Compound & Symmetry & Case & Functional & Remark & Result \\
\hline
CdHg3STe3 & Amm2 & -1% biaxial strain in the (001) plane & r²SCAN & - & a-axis lattice constant 4.483 Å; b-axis length 8.985 Å; lattice parameter c 13.01 Å; ρ 7.156 g cm⁻³; average nearest-neighbour interatomic distance 2.706 Å; shortest S–X distance (X in the first shell) 2.625 Å \\
V$_{5}$Te$_{8}$ & C2/m & - & r²SCAN & doubtful: it includes the strain energy of another functional's geometry & E$_{form}$ -0.52 eV per atom \\
hexagonal Sb$_{2}$Te & - & +1.5% shear strain between [11-20] and [1-100] & LDA & - & computed E$_{gap}$ 0.00 eV \\
Al$_{3}$NbMo$_{4}$ & P4/mmm & - & r²SCAN & - & average volume per atom 15.7 Å3/atom \\